Calculated properties

compound; space group; functional; net magnetic moment μ [Bohr magnetons per atom]
ScZr5Be2B10; No. 12; DFT (r2SCAN); 0.00
CaLaAgSe2S; No. 63; DFT (r2SCAN); 0.00
Li4Mo3CrSi4B4P16; R3m; hybrid DFT (HSE06); 0.00
ScMgRuAu; F-43m; DFT (PBEsol); 0.00
Ti6NbVCN7; No. 160; DFT (r2SCAN); 0.00
K3NiH4Br; P4/nmm; DFT (r2SCAN); 0.00
Rb7Th2Se8; P-1; DFT (r2SCAN); 0.00
Y2Co2Al; No. 71; DFT (r2SCAN); 0.46
Na2CdF4; No. 227; DFT (r2SCAN); 0.00
VBO4; No. 141; DFT (r2SCAN); 0.00
Ba2Pb3O8; No. 12; DFT (r2SCAN); 0.00
FeCo3Ni4; No. 38; DFT (r2SCAN); 1.40
Hf2Nb2Te; No. 129; r²SCAN+rVV10; 0.00
rutile hafnium(IV) oxide; -; HSEsol; 0.00
TiWO5; P21/c; r²SCAN+U; 0.00
BaPbSi; Pmn21; DFT (r2SCAN); 0.00
TaRe2Al; No. 225; DFT (r2SCAN); 0.00
Li2Ti3Pd2AgIn3; Imm2; HSEsol; 0.00
PdGeSe; No. 29; DFT (r2SCAN); 0.00
TiNb2MoB4C2; No. 160; DFT (PBEsol); 0.00
Ta4Nb2C5; No. 166; DFT (r2SCAN); 0.00
KBiTeSe; No. 160; r²SCAN+rVV10; 0.00
BaWS4; No. 88; DFT (r2SCAN); 0.00
SbNOF8; P1; DFT (r2SCAN); 0.00
Ti2Ge; I4/mmm; DFT (PBEsol); 0.00
SrTaS3; No. 62; DFT (PBEsol); 0.00
Ag2In3AsS4; Cmc21; DFT (r2SCAN); 0.00
Ac3Au3Sb4; I-43d; DFT (r2SCAN); 0.00
molybdenum monocarbide (MoC); No. 109; DFT (r2SCAN); 0.00
Ni7O8; Cmmm; r²SCAN+U; 0.00
Cu13Al2SnS16; No. 121; DFT (r2SCAN); 0.00
ordered Mg0.5Hg0.5Sb2; No. 22; r²SCAN+rVV10; 0.00